Computed values

compound	method	remark	insulator density [g/cm³]	insulator's optical permittivity
Mg2Y2O5 gate dielectric on 4H-SiC	r2SCAN meta-GGA	a learned potential made the glass	4.18	3.44